Simulation summary

tetragonal Pr2O2Te (space group I4/mmm), hole-type charge carriers / r2SCAN + spin-orbit coupling / 300 K Seebeck coefficient when doped to 1e+18 carriers per cubic centimeter 575 uV/K / 300 K Seebeck coefficient when doped to 1e+19 carriers per cubic centimeter 386 uV/K / 300 K Seebeck coefficient when doped to 1e+20 carriers per cubic centimeter 233 uV/K / 300 K Seebeck coefficient when doped to 1e+21 carriers per cubic centimeter 92 uV/K